Calculated properties

| formula | space group | method | K0 [GPa] | experiment |
|---|---|---|---|---|
| monoclinic Sc5AlN6 | No. 12 | GGA-PBEsol | 217 | - |
| rhombohedral SrCaO2 | No. 166 | SevenNet-l3i5 (machine-learned potential) | 90 | - |
| tetragonal GaAlAs2 | No. 123 | LDA | 85 | - |
| TaNbC2 | P4/mmm | PET-MAD-S 1.6 (machine-learned potential) | 235 | - |
| galena (PbS) | No. 225 | GGA-PBE | 53 | bulk modulus = 52.8 GPa |
| monoclinic CdCo2O3 | No. 8 | CHGNet 0.3.0 (machine-learned potential) | 90 | - |
| orthorhombic Sn5Ge2Si5 | No. 25 | PET-MAD-S 1.6 (machine-learned potential) | 60 | - |
| orthorhombic Nb3V2N5 | No. 38 | PET-OMat-S (machine-learned potential) | 319 | - |
| BaVO3 | Pm-3m | LDA | 209 | - |
| hexagonal close-packed Ni | - | PET-OMat-S (machine-learned potential) | 204 | Ni (fcc, Fm-3m): bulk modulus = 186 GPa |
| rhombohedral Hg2SSe | No. 160 | LDA | 62 | - |
| diamond cubic Si | - | GGA-PBEsol | 94 | bulk modulus = 98 GPa (diamond) |
| rhombohedral Sc4InN5 | No. 166 | GGA-PBEsol | 207 | - |
| cubic Ca2OsH6 | No. 225 | GGA-PBE | 59 | - |
| cubic LiAlGe | No. 216 | r²SCAN | 62 | - |
| rhombohedral CdCl2 | No. 166 | r2SCAN+rVV10 | 24 | - |